Simulation summary

compound; symmetry; case; functional; remark; result; experiment
VTlLiCsO4; #36; -; HSE06 hybrid DFT; -; "calculated minimum direct band gap 5.19 eV; calculated energy gap including spin-orbit interaction 4.85 eV"; -
MgBi2I2; #166; -; r²SCAN+rVV10; -; calculated minimum direct band gap 0.82 eV; -
V2Si; I4/mmm; -; DFT (PBE); -; volume 13.1 Å³/atom; -
IrVSi; #62; -; r2SCAN meta-GGA; -; magnetization M 0.00 μ_B/atom; -
GaCa3N; #221; -; r2SCAN meta-GGA; -; "α_sol (flat surface) 61 %; negative of the ratio of the real to the imaginary part of the permittivity at 633 nm 0.00; optical reflectivity at a wavelength of 633 nm 26 %; luminous transmittance in daylight (10 nm film) 64 %; reflectance difference between polarizations at 633 nm 0 points; second-highest principal plasma energy divided by the highest 1"; -
Ir2Li3; #166; -; DFT (PBEsol); the magnetic order is undecided; "highest magnetic moment on any atom 0.17 μB; magnetic polarization J 0.00 T; absolute DOS spin polarization at EF 0.0 %; energy of the lowest non-ferromagnetic order relative to the ferromagnetic state -1 meV per magnetic atom"; -
LaIrP; I41md; compare: structure; DFT (PBEsol); -; "volume V from the PBE functional revised for solids (PBEsol) 20.06 Å³/atom; PBEsol formation enthalpy ΔHf at 0 K -1.195 eV per atom"; -
AlScB4; #71; -; r2SCAN meta-GGA; -; magnetization M 0.00 μ_B/atom; -
CsKHfO3; I4mm; -; r²SCAN, of the electrons alone, at long wavelengths; -; "refraction index 1.816; refractive index anisotropy (Δn) 0.091"; -
BiMg2RbTe; #107; temperature: 300; Boltzmann equation in PET-MAD, on a structure that the potential relaxed and DFT didn't; -; "MLIP-BTE ⟨κ_lat⟩ at 300 K 1.23 W/(m·K); maximum directional lattice thermal conductivity κ_lat at T = 300 K (BTE with MLIP force constants) 1.63 W/(m·K); smallest eigenvalue of κ_lat (ML potential, phonon BTE, T = 300 K) 0.43 W/(m·K); MLIP-based Boltzmann-transport lattice thermal conductivity anisotropy (highest/lowest direction) at 300 K 3.84; isotopically pure mean κL at 300 K (MLIP, BTE) 1.27 W/(m·K); MLIP-predicted mean relative line width of the phonon modes at 300 K from the Peierls-Boltzmann equation 3.3 %"; -
PbTl2Pt3; #191; -; r²SCAN+rVV10; -; volume 21.9 Å³/atom; -
Ga2CuSi2As5; #5; -; a calculation of effective masses (r²SCAN on HSE06's structure, without spin-orbit coupling); -; "mh* along the lightest direction 0.37 mₑ; effective hole mass mh* along the direction of largest mass 0.50 mₑ; separation ΔE between the top valence band and the next lower band at the hole band edge 0.01 eV; minimum CB to CB+1 separation ΔE_min around the CBM 0.13 eV; minimum VB1–VB2 splitting over states near the VBM 0.00 eV; absolute CBM offset between spin channels 0.00 eV"; -
RhNiCa2H5; #123; -; DFT (PBEsol); -; enthalpy of formation -0.56 eV per atom; -
Be3Li2Si; #194; -; r2SCAN meta-GGA; -; room-temperature resistivity 14.0 μΩ·cm; -
defect chalcopyrite Ga2CdSe4; -; -; r2SCAN meta-GGA; -; clamped-ion permittivity ε∞ computed with the r2SCAN functional 6.60; electronic permittivity = 6.7 (in the basal plane)
Ga5Pd; #140; -; r²SCAN+rVV10; -; "volumetric mass density 7.47 g cm⁻³; decomposition energy (negative if stable) 6 meV per atom; atomization energy per atom 3.49 eV per atom; D(EF) 0.20 per eV per atom"; -
Pd2PaLaSi6; #99; -; r2SCAN meta-GGA; -; enthalpy of formation -0.59 eV per atom; -
Rb2ZnN12; #29; -; HSE06 hybrid DFT; -; calculated VBM–CBM gap 5.27 eV; -
HgW2S4; P-6m2; -; r²SCAN+rVV10; -; me* 0.65 mₑ; -
TiSnO4; P21212; -; r2SCAN meta-GGA; -; calculated minimum direct band gap 2.90 eV; -
Na3YF6; Pna21; -; r2SCAN meta-GGA; -; enthalpy of formation -3.52 eV per atom; -
Ta2La3N6; #139; -; phonons alone in r²SCAN, at 300 K; -; electron λ_mfp(300 K) 7.7 nm; -
ReLu4Te2; #166; -; r²SCAN+rVV10; -; magnetization M 0.14 μ_B/atom; -
Mo3O12B2; #8; -; HSE06 hybrid DFT; -; calculated VBM–CBM gap 3.47 eV; -
WHfC2; #194; -; DFT (PBEsol); -; volume 11.0 Å³/atom; -
Be2CaSb2; #164; -; r2SCAN meta-GGA; -; magnetization M 0.00 μ_B/atom; -
MoZn9; R-3m; -; a learned potential, quasi-harmonic to first order, on a structure that the potential relaxed and DFT didn't; -; "average linear thermal expansion coefficient at 300 K (machine-learning potential) 18.1 ×10⁻⁶ K⁻¹; thermodynamic Grüneisen parameter at 300 K computed with a machine-learned interatomic potential 1.96; thermal pressure coefficient at 300 K from a machine-learning potential 5.33 MPa/K; axial thermal expansivity along a at T = 300 K using a machine-learned force field 17.8 ×10⁻⁶ K⁻¹; b-axis CTE at 300 K (ML potential) 17.8 ×10⁻⁶ K⁻¹; thermal expansion coefficient along the c axis at 300 K from a machine-learned potential 18.8 ×10⁻⁶ K⁻¹"; -
MoO3; #157; -; r²SCAN, of the electrons alone; -; "refraction index 2.182; refractive index anisotropy (Δn) 0.261"; MoO3 (Pnma): refractive index = 2.3
TaSn2AlO8; #3; -; r2SCAN meta-GGA; -; magnetization M 0.00 μ_B/atom; -
PN2H; #9; -; HSE06 hybrid DFT; -; calculated VBM–CBM gap 6.11 eV; -
Li2RhBi; F-43m; -; a learned potential, quasi-harmonic to first order, on a structure that the potential relaxed and DFT didn't; -; thermal expansion coefficient along the c axis at 300 K from a machine-learned potential 16.0 ×10⁻⁶ K⁻¹; -
SbTe3; #166; -; r²SCAN+rVV10; -; magnetization M 0.00 μ_B/atom; -